Calculated properties

Vanadium replacing titanium (site 2 of 2) in BaSrTi₂O₆ (BST50) [Pm] (12.5% V) was studied in DFT (PBEsol), where its lattice constant a equals 3.939 Å, its lattice constant b equals 3.930 Å, its lattice constant c equals 7.889 Å, its mean distance from the doped site to its 6 nearest neighbours equals 1.935 Å and its change in volume per atom equals -0.869 %.